Calculated properties

Formula & Space group & Method & Volume per atom [Å³ per atom] \\
\hline
CeICl & P6_3mc & r²SCAN+U & 36 \\